First-principles data

Zn₂HfSnO₆ [R3, No. 146], +1.6% biaxial strain in the (11-20) plane
functional: PBE0@PBE
theoretical band gap: 5.14 eV

W₂MoO₉ [Cmmm, No. 65]
functional: HSE06@PBE
theoretical band gap: 1.88 eV

SnMgSeTe [P3m1, No. 156]
functional: r2SCAN meta-GGA
theoretical band gap: 0.48 eV

Na3SbAs2Br2 [Fmm2], on the lattice of Na3SbAs2I2
functional: DFT (PBEsol)
theoretical band gap: 0.00 eV

ZrTaSi₄ [C2/m, No. 12]
functional: DFT (PBEsol)
theoretical band gap: 0.00 eV

rocksalt aluminum nitride
functional: HSE06 hybrid DFT
theoretical band gap: 5.80 eV
experiment: AlN (hexagonal, P63mc): band gap = 6.28 eV (0 K)

RbAgCuBr₄ [P4₂/mmc, No. 131], +2% biaxial strain in the (100) plane
functional: DFT (PBEsol)
theoretical band gap: 0.00 eV

SnSSe, two-dimensional structure
functional: GLLB-SC
theoretical band gap: 1.70 eV

ordered Hf₀.₂₅Ti₀.₇₅O₂ [P2/m, No. 10], -1.5% biaxial strain in the (100) plane
functional: HSE06 hybrid DFT
theoretical band gap: 3.67 eV

Hf3TiSe8 [C2/m], +3% shear strain between [100] and [010]
functional: PBE+D3(BJ)
theoretical band gap: 0.00 eV

BaPbN₂C₂S₂Cl₂ [Pm, No. 6]
functional: DFT (PBEsol)
theoretical band gap: 2.77 eV

GaTe (gallium telluride), two-dimensional structure
functional: HSE06 hybrid DFT
theoretical band gap: 2.27 eV